Rh(EtCp)(chd) adsorbed on Rh(111) precovered with 5.7 NH per nm², 1.57 nm² cell, chd: 1,3-cyclohexadiene by rev-vdW-DF2 => longest C-C bond length within the adsorbate 1.54 Å, longest Rh-C bond length within the adsorbate 2.29 Å